First-principles data

[PBE+U] Sr3LaV2O9 in P63/mmc, No. 194: largest spin moment on one atom = 0.480 μB
[DFT (r2SCAN)] MnVO3 in R3c, No. 161: largest spin moment on one atom = 4.158 μB
[DFT (r2SCAN)] MnTe in P63/mmc: largest spin moment on one atom = 4.132 μB; vs experiment: ordered moment = 5 μB (NiAs type, for Mn)
[PBE+U] TlNi3F7 in Imma, No. 74: largest spin moment on one atom = 1.850 μB
[DFT (r2SCAN)] SbFeO2F2 in C2/c, No. 15, under biaxial strain of +2% in the (100) plane: largest spin moment on one atom = 4.163 μB, energy relative to the unstrained cell = 3.742 meV/atom, mean in-plane stress, positive in tension = 2.672 GPa
[DFT (PBE)] Sr3Co4Si4 in I-43m, No. 217: largest spin moment on one atom = 0.000 μB
[DFT (PBE)] CrNiSi in Pnma: largest spin moment on one atom = 2.250 μB
[hybrid DFT (HSE06)] Nb4CrCN4 in R3m, No. 160: largest spin moment on one atom = 2.422 μB